Computed values

| Compound | Space group | System | Method | Remark | Result |
|---|---|---|---|---|---|
| Sc2AsS | R-3m | - | PBEsol | - | resistivity at 300 K of a square wire 8 nm wide 36.3 μΩ cm |
| CdMn7In16O32 | C2 | - | r²SCAN+U | the magnetic order is undecided | net magnetic moment 0.09 μB/atom |
| Sr2TiWO6 | Fm-3m | - | r2SCAN | - | density 6.79 g/cm³; energy above competing phases 53 meV/atom; cohesive energy 6.37 eV/atom; states at Fermi level 0.26 per eV per atom |
| GaTeBr | Pmn2_1 | - | HSE06+D3 | - | calculated band gap 2.85 eV |
| Pb4CaSe5 | P4/nmm | - | AMSET without the carriers' screening of phonons (r²SCAN's bands fitted to HSE06's, with spin-orbit coupling) | - | share of polar phonons in the pure crystal's scattering of holes at 600 K 98 %; ratio of the best axis's peak power factor with holes at 600 K by AMSET to the worst axis's at that doping 505.8; peak power factor with holes at 600 K by AMSET along the best axis 14.1 μW/(cm K²); conductivity with 10¹⁹ holes per cm³ at 600 K by AMSET 100 S/cm; mobility with 10¹⁹ holes per cm³ at 600 K by AMSET 63 cm²/(V s) |
| BiTiWO6 | R3 | - | r²SCAN, for the best-conducting or the mean polarisation | - | energy of the lowest plasmon for the best-conducting or the mean polarisation 1.57 eV |
| BeCo3Ti3B2(10-10) surface | P-62m | treated as non-magnetic | PBEsol | - | surface energy 3.35 J/m2 |
| VTi2KO6 | P-31m | temperature: 300 | Boltzmann equation in PET-MAD, on a structure that the potential relaxed and DFT didn't | - | mean width of the phonons, as a share of their frequency, at 300 K by the Boltzmann equation in a learned potential 12.71 % |
| ordered WGe0.5Si1.5(102) surface | P4mm | - | r2SCAN | - | surface energy 2.22 J/m2 |
| lanthanum titanium oxynitride (LaTiO2N) | Ima2 | (112) face | r2SCAN | may be polar | surface energy 1.54 J/m2 |
| Sn6I5Cl7 | Pmn2_1 | - | rev-vdW-DF2 | - | net magnetic moment 0.00 μB/atom |
| Ga2La(10-12) surface | P6/mmm | - | r2SCAN | - | work function 3.20 eV |